Relaxed structures from a DFT study of O2 adsorbed on bare anatase TiO2(001)

They can include metastable forms and reference structures, such as a clean host or a free molecule. Learned potentials proposed many of the starting structures, and made any amorphous part.

A slab (O74Ti36, net moment 2 μB), relaxed in r2SCAN+rVV10 with the first 54 atoms held:
110
Lattice="11.3252 0 0 0 11.3252 0 0 0 25" pbc="T T F"
O 3.769 2.027 5
O 7.544 2.027 5
O 11.319 2.027 5
O 3.769 5.802 5
O 7.544 5.802 5
O 11.319 5.802 5
O 3.769 9.577 5
O 7.544 9.577 5
O 11.319 9.577 5
Ti 3.769 3.681 5.552
Ti 7.544 3.681 5.552
Ti 11.319 3.681 5.552
Ti 3.769 7.456 5.552
Ti 7.544 7.456 5.552
Ti 11.319 7.456 5.552
Ti 3.769 11.231 5.552
Ti 7.544 11.231 5.552
Ti 11.319 11.231 5.552
O 1.882 0.134 5.915
O 5.657 0.134 5.915
O 9.432 0.134 5.915
O 1.882 3.909 5.915
O 5.657 3.909 5.915
O 9.432 3.909 5.915
O 1.882 7.684 5.915
O 5.657 7.684 5.915
O 9.432 7.684 5.915
O 3.769 3.637 7.476
O 7.544 3.637 7.476
O 11.319 3.637 7.476
O 3.769 7.412 7.476
O 7.544 7.412 7.476
O 11.319 7.412 7.476
O 3.769 11.187 7.476
O 7.544 11.187 7.476
O 11.319 11.187 7.476
Ti 1.881 3.761 7.87
Ti 5.657 3.761 7.87
Ti 9.432 3.761 7.87
Ti 1.881 7.536 7.87
Ti 5.657 7.536 7.87
Ti 9.432 7.536 7.87
Ti 1.881 11.311 7.87
Ti 5.657 11.311 7.87
Ti 9.432 11.311 7.87
O 1.881 1.839 8.29
O 5.657 1.839 8.29
O 9.432 1.839 8.29
O 1.881 5.614 8.29
O 5.657 5.614 8.29
O 9.432 5.614 8.29
O 1.881 9.389 8.29
O 5.657 9.389 8.29
O 9.432 9.389 8.29
O 1.881 3.726 9.857
O 5.655 3.725 9.857
O 9.433 3.725 9.858
O 1.882 7.502 9.855
O 5.659 7.502 9.856
O 9.428 7.502 9.856
O 1.881 11.277 9.857
O 5.656 11.277 9.857
O 9.432 11.277 9.857
Ti 1.881 1.875 10.277
Ti 5.654 1.875 10.278
Ti 9.434 1.875 10.279
Ti 1.881 5.65 10.275
Ti 5.657 5.65 10.275
Ti 9.431 5.65 10.275
Ti 1.881 9.424 10.274
Ti 5.657 9.425 10.275
Ti 9.431 9.425 10.275
O 3.769 1.747 10.675
O 7.544 1.748 10.674
O 11.319 1.748 10.676
O 3.77 5.525 10.665
O 7.544 5.517 10.667
O 11.318 5.526 10.665
O 3.769 9.295 10.667
O 7.544 9.298 10.668
O 11.319 9.293 10.667
O 1.881 2.021 12.229
O 5.654 2.022 12.238
O 9.435 2.022 12.239
O 1.882 5.807 12.227
O 5.658 5.804 12.229
O 9.43 5.805 12.229
O 1.881 9.569 12.229
O 5.657 9.573 12.23
O 9.431 9.572 12.23
Ti 3.768 1.788 12.601
Ti 7.544 1.793 12.595
Ti 11.321 1.787 12.602
Ti 3.769 5.578 12.589
Ti 7.544 5.569 12.59
Ti 11.319 5.579 12.59
Ti 3.77 9.342 12.589
Ti 7.544 9.344 12.593
Ti 11.319 9.342 12.589
O 3.769 0.129 13.139
O 7.544 0.141 13.15
O 11.318 0.126 13.135
O 3.77 3.928 13.143
O 7.544 3.917 13.146
O 11.319 3.93 13.143
O 7.544 7.694 13.148
O 3.77 7.692 13.15
O 11.318 7.691 13.151
O 1.259 2.04 15.182
O 2.464 2.064 15.191

A slab (O74Ti36), relaxed in r2SCAN+rVV10 with the first 54 atoms held:
110
Lattice="11.3252 0 0 0 11.3252 0 0 0 25" pbc="T T F"
O 3.769 2.027 5
O 7.544 2.027 5
O 11.319 2.027 5
O 3.769 5.802 5
O 7.544 5.802 5
O 11.319 5.802 5
O 3.769 9.577 5
O 7.544 9.577 5
O 11.319 9.577 5
Ti 3.769 3.681 5.552
Ti 7.544 3.681 5.552
Ti 11.319 3.681 5.552
Ti 3.769 7.456 5.552
Ti 7.544 7.456 5.552
Ti 11.319 7.456 5.552
Ti 3.769 11.231 5.552
Ti 7.544 11.231 5.552
Ti 11.319 11.231 5.552
O 1.882 0.134 5.915
O 5.657 0.134 5.915
O 9.432 0.134 5.915
O 1.882 3.909 5.915
O 5.657 3.909 5.915
O 9.432 3.909 5.915
O 1.882 7.684 5.915
O 5.657 7.684 5.915
O 9.432 7.684 5.915
O 3.769 3.637 7.476
O 7.544 3.637 7.476
O 11.319 3.637 7.476
O 3.769 7.412 7.476
O 7.544 7.412 7.476
O 11.319 7.412 7.476
O 3.769 11.187 7.476
O 7.544 11.187 7.476
O 11.319 11.187 7.476
Ti 1.881 3.761 7.87
Ti 5.657 3.761 7.87
Ti 9.432 3.761 7.87
Ti 1.881 7.536 7.87
Ti 5.657 7.536 7.87
Ti 9.432 7.536 7.87
Ti 1.881 11.311 7.87
Ti 5.657 11.311 7.87
Ti 9.432 11.311 7.87
O 1.881 1.839 8.29
O 5.657 1.839 8.29
O 9.432 1.839 8.29
O 1.881 5.614 8.29
O 5.657 5.614 8.29
O 9.432 5.614 8.29
O 1.881 9.389 8.29
O 5.657 9.389 8.29
O 9.432 9.389 8.29
O 1.88 3.733 9.852
O 5.653 3.722 9.858
O 9.431 3.73 9.855
O 1.906 7.5 9.851
O 5.654 7.506 9.859
O 9.402 7.501 9.851
O 1.824 11.28 9.874
O 5.658 11.278 9.86
O 9.488 11.28 9.869
Ti 1.849 1.863 10.287
Ti 5.656 1.873 10.286
Ti 9.465 1.858 10.285
Ti 1.905 5.637 10.253
Ti 9.399 5.636 10.251
Ti 5.652 5.652 10.269
Ti 1.848 9.412 10.282
Ti 5.655 9.428 10.287
Ti 9.458 9.412 10.279
O 11.316 5.609 10.638
O 3.76 1.745 10.675
O 7.557 1.747 10.679
O 11.32 1.888 10.708
O 3.773 5.526 10.662
O 7.531 5.521 10.656
O 3.758 9.324 10.677
O 7.553 9.324 10.677
O 11.316 9.257 10.678
O 5.657 1.998 12.242
O 1.871 2.06 12.246
O 1.876 5.747 12.211
O 9.423 5.748 12.201
O 5.656 5.781 12.226
O 1.847 9.445 12.242
O 5.655 9.527 12.24
O 9.464 9.481 12.243
O 9.453 2.003 12.255
Ti 11.313 5.703 12.527
Ti 3.761 1.77 12.588
Ti 7.553 1.765 12.592
Ti 3.775 5.561 12.597
Ti 7.533 5.553 12.591
Ti 3.757 9.309 12.592
Ti 7.553 9.314 12.592
Ti 11.317 2.292 12.699
Ti 11.311 9.106 12.69
O 3.749 0.101 13.092
O 7.56 0.098 13.109
O 3.778 3.914 13.148
O 7.543 3.901 13.137
O 3.769 7.646 13.136
O 7.55 7.651 13.132
O 11.288 3.999 13.242
O 11.288 7.421 13.26
O 0.716 0.086 13.714
O 0.046 1.24 14.235
O 0.03 10.249 14.174

A slab (O74Ti36, net moment 2 μB), relaxed in r2SCAN+rVV10 with the first 54 atoms held:
110
Lattice="11.3252 0 0 0 11.3252 0 0 0 25" pbc="T T F"
O 3.769 2.027 5
O 7.544 2.027 5
O 11.319 2.027 5
O 3.769 5.802 5
O 7.544 5.802 5
O 11.319 5.802 5
O 3.769 9.577 5
O 7.544 9.577 5
O 11.319 9.577 5
Ti 3.769 3.681 5.552
Ti 7.544 3.681 5.552
Ti 11.319 3.681 5.552
Ti 3.769 7.456 5.552
Ti 7.544 7.456 5.552
Ti 11.319 7.456 5.552
Ti 3.769 11.231 5.552
Ti 7.544 11.231 5.552
Ti 11.319 11.231 5.552
O 1.882 0.134 5.915
O 5.657 0.134 5.915
O 9.432 0.134 5.915
O 1.882 3.909 5.915
O 5.657 3.909 5.915
O 9.432 3.909 5.915
O 1.882 7.684 5.915
O 5.657 7.684 5.915
O 9.432 7.684 5.915
O 3.769 3.637 7.476
O 7.544 3.637 7.476
O 11.319 3.637 7.476
O 3.769 7.412 7.476
O 7.544 7.412 7.476
O 11.319 7.412 7.476
O 3.769 11.187 7.476
O 7.544 11.187 7.476
O 11.319 11.187 7.476
Ti 1.881 3.761 7.87
Ti 5.657 3.761 7.87
Ti 9.432 3.761 7.87
Ti 1.881 7.536 7.87
Ti 5.657 7.536 7.87
Ti 9.432 7.536 7.87
Ti 1.881 11.311 7.87
Ti 5.657 11.311 7.87
Ti 9.432 11.311 7.87
O 1.881 1.839 8.29
O 5.657 1.839 8.29
O 9.432 1.839 8.29
O 1.881 5.614 8.29
O 5.657 5.614 8.29
O 9.432 5.614 8.29
O 1.881 9.389 8.29
O 5.657 9.389 8.29
O 9.432 9.389 8.29
O 1.881 3.726 9.857
O 5.656 3.727 9.857
O 9.433 3.727 9.857
O 1.881 7.501 9.857
O 5.655 7.5 9.857
O 9.433 7.5 9.857
O 1.882 11.277 9.855
O 5.66 11.277 9.856
O 9.428 11.277 9.856
Ti 1.882 1.873 10.274
Ti 5.658 1.875 10.275
Ti 9.431 1.875 10.275
Ti 1.882 5.649 10.277
Ti 5.654 5.65 10.278
Ti 9.434 5.65 10.279
Ti 1.881 9.425 10.275
Ti 5.657 9.425 10.275
Ti 9.431 9.425 10.275
O 3.77 1.744 10.667
O 7.544 1.748 10.668
O 11.319 1.743 10.667
O 3.769 5.523 10.675
O 7.544 5.523 10.674
O 11.319 5.523 10.676
O 3.77 9.3 10.665
O 7.544 9.292 10.667
O 11.318 9.301 10.665
O 1.881 2.019 12.229
O 5.657 2.022 12.23
O 9.431 2.023 12.23
O 1.882 5.796 12.229
O 5.654 5.797 12.238
O 9.435 5.797 12.239
O 1.882 9.582 12.227
O 5.658 9.579 12.229
O 9.429 9.581 12.228
Ti 3.77 1.792 12.589
Ti 7.544 1.794 12.592
Ti 11.319 1.792 12.589
Ti 3.768 5.562 12.601
Ti 7.544 5.568 12.595
Ti 11.321 5.563 12.602
Ti 7.544 9.344 12.59
Ti 3.769 9.353 12.589
Ti 11.318 9.355 12.589
O 7.544 0.144 13.148
O 3.77 3.903 13.137
O 7.544 3.916 13.15
O 11.319 3.903 13.137
O 3.769 7.703 13.143
O 7.544 7.693 13.146
O 11.318 7.705 13.143
O 3.77 0.141 13.15
O 11.318 0.141 13.151
O 1.278 5.827 15.185
O 2.483 5.823 15.189
